Computed values

Within r²SCAN+rVV10 with HSE06 band edges, tetragonal TiAl3(101)/cubic BaS(100) (remark: this method failed a lab check: a barrier's change between two metals on one substrate) is found to have a barrier height ΦBn of 0.312 eV and a barrier height ΦBp of 2.75 eV.